Computed values

transition state in the aqueous cleavage of the Si-Cl bond of Si(SiH3)3-Cl (a cluster model of silicon after a halogen's etch) by water, no further explicit waters, etchant at 1 mol/L, direct path with no adduct; at this point: Si-O forms, Si-Cl breaks and H transfer by ωB97M-V/SMD//B3LYP-D4 → Wiberg bond index of the Si–Cl bond to the leaving group 0.51, intrinsic atomic orbital partial charge on the central silicon atom 0.39 e, IAO-derived partial atomic charge on the Cl being displaced -0.54 e, Wiberg bond index of the forming Si–O bond 0.35